Computed values

## freestanding ZrO2 membrane with (010) faces and 6 cation layers, derived from the antipolar orthorhombic Pbca polymorph, indexing cell 10.1 Å × 5.3 Å × 5.1 Å, HF uptake of 2 per 51 Å² per side
one-shot HSE06 on r2SCAN+rVV10 orbitals and geometries results
remark: not checked against measurements; the bare film is only metastable
energy change from the bare film (per HF taken up, negative if favorable): -2.347 eV